Simulation summary

When a superlattice of alternating (110) layers of perovskite SrTiO3 and CaTiO3 (alternating 1 and 3 cation planes, zero stress) is calculated with HSE06 on r²SCAN+rVV10 geometries (remark: not checked against measurements), the E − 0.25 E(perovskite SrTiO3) − 0.75 E(perovskite CaTiO3) is 38.2 meV per formula unit.